First-principles data

tetragonal TaV₂Mn₃ (P4/mmm), neutral B interstitial, 24-atom cell, from the pure elements
functional: MACE-MPA-0 (machine-learned potential)
formation enthalpy: 1.41 eV

Co2PtNi2, (10-11) film, about 9 Å thick (on the ordered crystal's own axes), with Fe for the outermost Co
functional: r²SCAN
net spin moment: 1.25 μ_B/atom

ZrCu₂In, slab model of the (110) surface, about 9 Å thick
functional: LDA (VWN)
N(E) within ~0.2 eV of E_F: 0.505 states/eV per atom

hexagonal Ti₆SnSb₂ (P6̄2m)
functional: r²SCAN
volume per atom: 19.0 Å3/atom